* isolated slab with 6 metal-atom layers built from bulk ferroelectric Pca21 HfO₂ in the (111) orientation, polar axis c, with 1 × (OH⁻ added on the positive face and H⁺ added on the negative face), doped with 2 N for O and 1 O vacancy per 45 Å² cell, dopants in the outermost cation layer at the polarization's negative face: r2SCAN+rVV10 (remark: not checked against measurements; includes a lasting rearrangement of the host) E_sol (NH₃ in, H₂O out) 2.493 eV per N
* a free-standing (-111) film of 6 cation layers cut from monoclinic (P21/c) ZrO2, bare, doped with 2 N for O and 1 O vacancy per 44 Å² cell, dopants in the second cation layer: PBEsol on r2SCAN+rVV10 geometries (remark: not checked against measurements; includes a move of the O vacancy to the surface) E_sol (NH₃ in, H₂O out) 2.446 eV per N, ΔE_vac(doped) − ΔE_vac(undoped) with ΔE_vac taken as dopant-side face minus far face -0.43 eV